| Compound | Space group | System | Functional | Volume per atom [Å³/atom] |
|---|---|---|---|---|
| Ti2Rh | I4/mmm | +1% biaxial strain in the (100) plane | optB88-vdW | 15.5 |
| monoclinic V₃Co₂Ir | C2/m | - | DFT-PBEsol | 12.0 |